According to r²SCAN+rVV10, the band of the antisymmetric Hf-Cl stretch of Cl bonded to Hf (one mode per cell) at the reacting site after the step Hf-O-H* + HfCl4 → Hf-O-HfCl3* + HCl (earlier: HfCl4 binds at O-H and loses Cl as HCl, then H2O replaces the grafted group's Cl with OH, releasing HCl (three times)) on α-cristobalite SiO2(101) with 4.9 single silanols per nm² (1.6 nm² cell) (remark: the product may have lower forms) has a mean bond distance of the stretching bonds of 2.402 Å and a Cartesian IFC between the bonded atoms in the bond direction of 9.9 eV/Å².